Computed values

- SrCaO2 (space group Pnma): DFT (r2SCAN) density 4.20 g/cm³, energy relative to competing phases 115 meV/atom, E_coh 5.37 eV atom⁻¹
- Sr5Al3F19 (space group I4/m): DFT (r2SCAN) density 4.14 g/cm³, energy relative to competing phases 12 meV/atom, E_coh 5.43 eV atom⁻¹
- In9Sb8N (space group P1): DFT (r2SCAN) density 5.78 g/cm³, energy relative to competing phases 85 meV/atom, E_coh 2.74 eV atom⁻¹, DOS at EF 0.01 per eV per atom
- johachidolite (CaAlB3O7): DFT (r2SCAN) density 3.45 g/cm³, energy relative to competing phases -5 meV/atom, E_coh 6.63 eV atom⁻¹ [expt.: density 3.37 g/cm³ (johachidolite)]
- BaZnAsF (space group P4/nmm): DFT (r2SCAN) density 5.75 g/cm³, energy relative to competing phases -25 meV/atom, E_coh 3.93 eV atom⁻¹
- CaPdAl (space group Pbcm): DFT (r2SCAN) density 4.61 g/cm³, energy relative to competing phases -6 meV/atom, E_coh 4.01 eV atom⁻¹, DOS at EF 0.38 per eV per atom
- Ti6GaC (space group R-3): DFT-PBEsol density 5.07 g/cm³, energy relative to competing phases 95 meV/atom, DOS at EF 1.08 per eV per atom
- B2Te3 (space group Cc), non-spin-polarized: r2SCAN+rVV10 density 6.04 g/cm³, E_coh 3.74 eV atom⁻¹
- NaZnGe (space group Imm2): DFT (r2SCAN) density 4.61 g/cm³, energy relative to competing phases 21 meV/atom, E_coh 2.29 eV atom⁻¹, DOS at EF 0.26 per eV per atom
- Ti11O18 (space group P1): r2SCAN+rVV10 density 4.46 g/cm³, energy relative to competing phases 33 meV/atom, E_coh 6.89 eV atom⁻¹, DOS at EF 0.30 per eV per atom
- Y7RhZr8N16 (space group P-1): DFT-PBEsol density 6.85 g/cm³, energy relative to competing phases 66 meV/atom, DOS at EF 0.29 per eV per atom
- CrCo5 (space group Amm2): DFT (r2SCAN) density 8.84 g/cm³, energy relative to competing phases 166 meV/atom, E_coh 4.35 eV atom⁻¹, DOS at EF 0.86 per eV per atom
- P4S6 (space group P21/m): r2SCAN+rVV10 density 2.24 g/cm³, energy relative to competing phases 49 meV/atom, E_coh 3.42 eV atom⁻¹
- In17TcSe27 (space group P1): r2SCAN+rVV10 density 5.91 g/cm³, energy relative to competing phases 30 meV/atom, E_coh 3.41 eV atom⁻¹, DOS at EF 0.00 per eV per atom
- W3Mo (space group Fm-3m): r2SCAN+rVV10 density 17.09 g/cm³, energy relative to competing phases 3 meV/atom, E_coh 7.80 eV atom⁻¹, DOS at EF 0.45 per eV per atom
- wurtz-kesterite CZSiS: DFT (r2SCAN) density 4.04 g/cm³, energy relative to competing phases -17 meV/atom, E_coh 3.90 eV atom⁻¹ [expt.: Cu2ZnSiS4 (orthorhombic, Pmn21): density 3.94 g/cm³]
- YW15Ru48 (space group Fmm2): DFT (r2SCAN) density 14.08 g/cm³, E_coh 6.68 eV atom⁻¹, DOS at EF 1.08 per eV per atom
- Sr4Ru3O10 (space group Cmce): DFT (r2SCAN) density 6.20 g/cm³, energy relative to competing phases -1 meV/atom, E_coh 5.38 eV atom⁻¹, DOS at EF 0.16 per eV per atom
- HgBiAs (space group P3m1): r2SCAN+rVV10 density 9.79 g/cm³, energy relative to competing phases 84 meV/atom, E_coh 2.06 eV atom⁻¹, DOS at EF 0.27 per eV per atom
- SrCa15Al24O52 (space group R3m): DFT (r2SCAN) density 2.63 g/cm³, energy relative to competing phases 40 meV/atom, E_coh 6.18 eV atom⁻¹
- CaS (space group F-43m): DFT (r2SCAN) density 1.93 g/cm³, energy relative to competing phases 319 meV/atom, E_coh 4.66 eV atom⁻¹ [expt.: CaS (Fm-3m): cohesive energy 222 kcal/mol; CaS (oldhamite, Fm-3m): density 2.58 g/cm³ (298 K)]
- NaAlTe2 (space group I4/mcm): DFT (r2SCAN) density 4.30 g/cm³, energy relative to competing phases 12 meV/atom, E_coh 3.13 eV atom⁻¹
- Cu7Mn11O24 (space group P1): DFT (r2SCAN) density 5.57 g/cm³, energy relative to competing phases 14 meV/atom, E_coh 4.77 eV atom⁻¹
- Ti6Ni7Al16 (space group Fm-3m): DFT (r2SCAN) density 4.65 g/cm³, energy relative to competing phases -29 meV/atom, E_coh 4.68 eV atom⁻¹, DOS at EF 0.35 per eV per atom
- body-centered tetragonal indium metal: DFT (r2SCAN) density 7.25 g/cm³, E_coh 2.40 eV atom⁻¹, DOS at EF 0.409 per eV per atom [expt.: density 7.31 g/cm³ (A6, 298 K), cohesive energy 2.6 eV per atom (body-centered tetragonal, 0 K)]
- scandium oxide bromide (ScOBr) (space group Pmmn): r2SCAN+rVV10 density 3.87 g/cm³, energy relative to competing phases -35 meV/atom, E_coh 5.93 eV atom⁻¹
- Ce2InO2 (space group I4/mmm): r2SCAN+rVV10 density 6.61 g/cm³, energy relative to competing phases 14 meV/atom, E_coh 6.03 eV atom⁻¹, DOS at EF 1.06 per eV per atom
- CeNi5B2 (space group Immm): DFT (r2SCAN) density 8.45 g/cm³, energy relative to competing phases 39 meV/atom, E_coh 5.34 eV atom⁻¹, DOS at EF 0.54 per eV per atom
- CaNi3Ga2 (space group P6/mmm): DFT (r2SCAN) density 6.65 g/cm³, E_coh 4.06 eV atom⁻¹, DOS at EF 0.36 per eV per atom
- ZrPd6Tl (space group P4/mmm): DFT (r2SCAN) density 11.89 g/cm³, energy relative to competing phases -17 meV/atom, E_coh 4.63 eV atom⁻¹, DOS at EF 0.18 per eV per atom
- Zn2GaPN4 (space group I-4): DFT (r2SCAN) density 5.63 g/cm³, energy relative to competing phases 12 meV/atom, E_coh 4.14 eV atom⁻¹
- Ta2Te (space group P4/nmm): DFT (r2SCAN) density 12.21 g/cm³, energy relative to competing phases 24 meV/atom, E_coh 6.31 eV atom⁻¹, DOS at EF 0.83 per eV per atom